{"compound": "tetragonal Pb3O4", "system": "Ag at the Pb position (3-fold site), substituted fraction x = 1/12", "method": "DD-RSH-CAM", "calculated widest gap near the Fermi level [eV]": 2.371, "calculated gap between filled and empty levels [eV]": 2.371, "net spin moment of the cell [μB]": 1, "largest spin moment on one atom [μB]": 0.526, "lab value": "undoped Pb3O4 (P42/mbc): band gap 2.1 eV (diffuse reflectance spectroscopy)"}
{"compound": "Mo4Pd7Pt", "space_group": "C2", "method": "EAM (force field)", "transverse speed of sound in a polycrystal [km/s]": 1.461, "elastic Debye temperature [K]": 197.0}
{"compound": "SnMn2CaO6", "space_group": "R3, #146", "method": "r2SCAN", "largest spin moment on one atom [μB]": 4.105}
{"compound": "AuPdBa4(0 0 1) slab", "space_group": "C2/c, #15", "system": "9.5 Å thick", "method": "PBEsol", "work function [eV]": 2.4}